Calculated properties

Compound  Space group  System  Functional  Cubic forces at classical thermal displacements percent of harmonic  Four phonon percent of heat carrying phonons scattering  Tunnelling percent of conductivity
Tl4ThTe4  C2/m  at 300 K  r2SCAN+rVV10  26  14  19
spinel CoFe2O4  Fd-3m  at 300 K  r2SCAN+U  17  4  3